Hf3NbS8 in #164, Br incorporated on the S sublattice (BrS) (site 3 of 4), 1 in every 24 substituted by r2SCAN+D3(BJ) → lattice constant a 3.567 Å, lattice constant c 23.63 Å, mean distance from the doped site to its 3 nearest neighbours 2.779 Å, change in volume per atom 0.461 %
Ru2Ge3 in #116, W incorporated on the Ru sublattice (WRu) (site 1 of 3), 1 in every 16 substituted by r2SCAN → lattice constant a 5.760 Å, lattice constant c 9.286 Å, mean distance from the doped site to its 6 nearest neighbours 2.542 Å, change in volume per atom 0.917 %
AlSb in #216, Br incorporated on the Sb sublattice (BrSb), 1 in every 16 substituted by r2SCAN → lattice constant a 6.187 Å, mean distance from the doped site to its 4 nearest neighbours 2.807 Å, change in volume per atom 0.507 %
SrIr2Zn in R-3m by r2SCAN → lattice constant a 4.415 Å, lattice constant c 16.20 Å
YRuIn5 in #123 by r2SCAN → lattice constant a 4.616 Å, lattice constant c 7.528 Å
LaNi4Cu in #216, Cd incorporated on the Cu sublattice (CdCu), 1 in every 4 substituted by PBEsol → lattice constant a 6.944 Å, mean distance from the doped site to its 16 nearest neighbours 2.933 Å, change in volume per atom 1.879 %
Ga4Al2P3Sb3 in #156 by r2SCAN → lattice constant a 4.105 Å, lattice constant c 20.18 Å
HfTaC2 in #156, Mn incorporated on the Hf sublattice (MnHf) (site 1 of 3), 1 in every 9 substituted by r2SCAN (remark: doubtful: the run may have ended in a false, metastable or unconverged electronic or spin state) → lattice constant a 3.196 Å, lattice constant c 15.69 Å, mean distance from the doped site to its 6 nearest neighbours 2.248 Å, change in volume per atom -1.442 %
Al5P4Sb in I-4, Sn substituting for P, 1 in 16 by r2SCAN → lattice constant a 8.901 Å, lattice constant c 5.674 Å, mean distance from the doped site to its 4 nearest neighbours 2.624 Å, change in volume per atom 1.891 %
B2 RuAl in Pm-3m, Re substituting for Ru, 1 in 16 by r2SCAN → lattice constant a 2.987 Å, mean distance from the doped site to its 8 nearest neighbours 2.659 Å, change in volume per atom 0.425 %
Li2HCl in #166 by r2SCAN → lattice constant a 3.348 Å, lattice constant c 16.03 Å, density 1.611 g/cm³, mean distance to the nearest neighbour 2.307 Å, shortest distance between two atoms 2.260 Å
hexagonal GaTe in P63/mmc, Be substituting for Te, 6.25% Be by r2SCAN+rVV10 → lattice constant a 4.059 Å, lattice constant c 16.76 Å, mean distance from the doped site to its 3 nearest neighbours 2.312 Å, change in volume per atom -1.787 %
AuAl in #63, Cd incorporated on the Al sublattice (CdAl), 1 in every 12 substituted by r2SCAN → lattice constant a 3.201 Å, lattice constant b 10.42 Å, lattice constant c 4.108 Å, mean distance from the doped site to its 13 nearest neighbours 3.044 Å, change in volume per atom 1.448 %
VMo2CrN4 in #187 by r2SCAN → lattice constant a 2.766 Å, lattice constant c 10.96 Å
In8PAs7 in #8, Se incorporated on the As sublattice (SeAs) (site 4 of 7), 1 in every 21 substituted by r2SCAN → lattice constant a 7.490 Å, lattice constant b 4.319 Å, lattice constant c 28.20 Å, mean distance from the doped site to its 4 nearest neighbours 2.751 Å, change in volume per atom 0.975 %
HfZrTiPd4As4 in #6, Sc incorporated on the Zr sublattice (ScZr), 1 in every 4 substituted by r2SCAN → lattice constant a 6.497 Å, lattice constant b 3.872 Å, lattice constant c 7.666 Å, mean distance from the doped site to its 15 nearest neighbours 3.063 Å, change in volume per atom -0.138 %